Calculated properties

formula, symmetry, case, functional, remark, result
Sn2Ge3SeTe4, Imm2, -, PET-OMat-S (machine-learned potential), -, enthalpy of formation -0.18 eV/atom
RbGeVCl6(11-20) slab, P312, film 6.5 angstroms in thickness, r2SCAN, -, calculated band-gap energy 1.46 eV
ZrS2I2, C2/m, "2D form, 2L", r2SCAN+D3(BJ)-ATM, -, cleaving energy 0.17 J m-2
CuAuO2, P63/mmc, -, HISS, -, magnetic moment 0.49 μB per atom
Al2CS, P-4m2, "Sn-on-Al substitution (SnAl), 1 of 16 replaced", SevenNet-l3i5 (machine-learned potential), -, substitution energy 1.30 eV
MnFeAu8Zn6, I4/mmm, -, r2SCAN, -, magnetic moment 0.47 μB per atom
IrV2Te6(010) slab, C2/m, film 5.9 angstroms in thickness, PBEsol+DMFT, -, calculated band-gap energy 0.00 eV
SnCoRhTi, F-43m, "In-on-Sn substitution (InSn), 1 of 8 replaced", PBEsol, not the ground state, substitution energy 0.20 eV
NbZrHfS6, P312, "2D form, 2L", rVV10, -, electron work function 5.56 eV
LaZn2As2, P-3m1, "(11-20) surface, 8.5 Å film", r2SCAN, -, DOS within ~0.2 eV of EF 0.531 states/eV per atom
Sn2PdLa(100) slab, Cmcm, film 6.7 angstroms in thickness, r2SCAN, -, mean NN distance 2.793 Å; film thickness (nucleus to nucleus) 5.159 Å; closest atom–atom distance 2.601 Å
La2CaSi2, P4/mbm, "Ge-on-Si substitution (GeSi), 1 of 12 replaced", r2SCAN, -, DOS within ~0.4 eV of EF 0.440 states/eV per atom
Pd4Pt4Fe, I4/mmm, -, optPBE-vdW, doubtful: it includes the strain energy of another functional's geometry, enthalpy of formation -0.09 eV/atom
AlInB2N4, Pmm2, "neutral N vacancy (VN) (next to 1 Al, 2 B and 1 In), 32-atom supercell, referenced to the pure elements", PBEsol, -, formation energy 1.39 eV
Pd2HfMg, P63/mmc, "Cu-on-Pd substitution (CuPd), 1 of 16 replaced", PBEsol, -, substitution energy 1.04 eV
Ge8SSe7, Cm, "As-on-Se substitution (AsSe) (site 1 of 5), 1 of 14 replaced", r2SCAN+rVV10, -, a-axis lattice constant 9.038 Å; unit-cell parameter b 7.509 Å; c 10.86 Å; average distance from the dopant site to its 3 nearest neighbors 2.509 Å; ΔV_atom/V_atom -1.149 %
In5Ga3Te4Se4, Pm, "Br substituting for Te (site 4 of 4), 1 in 8", HSE03, -, calculated energy gap between occupied and unoccupied states 0.000 eV
NdBi2O4I, P4/mmm, -, PBEsol+SOC, -, DOS within ~0.4 eV of EF 0.620 states/eV per atom; highest spin moment of any atom 2.760 μB; largest single-atom μ_orb (magnitude) 1.836 μB
AgSrGe3, I4mm, "neutral Sr vacancy (VSr), 25-atom supercell, referenced to the pure elements", r2SCAN, -, formation energy 3.03 eV
Ga3HgAgBa, P63/mmc, -, PBEsol, doubtful, mixing energy relative to BaAg2Ga3 and BaHg2Ga3 in the P6/mmm structure 0.380 meV/atom
Ca2Al2O5, Ima2, -, AM05, -, calculated maximum bandgap in the neighbourhood of the Fermi energy 3.748 eV; calculated energy gap between occupied and unoccupied states 3.748 eV
SnAu3In, Pmmn, -, PBEsol+D3(BJ), -, DOS within ~0.2 eV of EF 0.404 states/eV per atom
Hf2S3Se, Pm, "neutral S interstitial (S_{i}), 24-atom supercell, referenced to the pure elements", r2SCAN+D3(BJ), -, formation energy 1.41 eV
beta-AlCo, -, "Ni-on-Co substitution (NiCo), 1 of 16 replaced", r2SCAN, -, DOS within ~0.4 eV of EF 0.491 states/eV per atom